Computed values

Bi₂InS₄Cl (C2/m, no. 12), (010) surface plane, slab thickness = 9.7 Å / r2SCAN meta-GGA / calculated smallest direct gap: 1.840 eV